When C₇H₃AtN₄ (P2₁) (at 1.5 GPa) is calculated with PET-MAD-S 1.6+D3(BJ) (machine-learned potential), the volume is 12.0 Å3/atom.